{"compound": "Fe1 Mo1 V2", "space_group": "#225", "system": "constrained to the V2CrFe lattice", "method": "DFT-r2SCAN", "lowest optical phonon at the zone centre (negative if imaginary) [cm⁻¹]": 276.4}
{"compound": "RuNiMgGa", "space_group": "F-43m", "method": "PET-OMat-S (machine-learned potential)", "remark": "without LO-TO splitting", "highest zone-center phonon [cm⁻¹]": 329}
{"compound": "Ca1 Co1 Ge2 Ru1", "space_group": "#119", "method": "optB88-vdW", "remark": "without LO-TO splitting", "highest zone-center phonon [cm⁻¹]": 304}
{"compound": "Pb1 V5", "space_group": "#65", "method": "DFT-r2SCAN", "lowest optical phonon at the zone centre (negative if imaginary) [cm⁻¹]": 115.6}
{"compound": "Ag1 Au3 In2 Y2", "space_group": "#115", "method": "DFT-PBEsol", "formation energy [eV per atom]": -0.67}
{"compound": "Cd4 Se2 Sn1 Te3", "space_group": "#160", "system": "constrained to the Pb4SnSe2Te3 lattice", "method": "DFT-HSE06", "theoretical smallest direct gap [eV]": 0.578}
{"compound": "Pd1 Ta1 Zn2", "space_group": "#123", "method": "rVV10", "volume [Å³ per atom]": 15.6}
{"compound": "Mg1 Pb2 Se4 Sn1", "space_group": "#10", "system": "ε_[010] = +2.25%, uniaxial", "method": "DFT-r2SCAN", "lowest optical phonon at the zone centre (negative if imaginary) [cm⁻¹]": 21.75}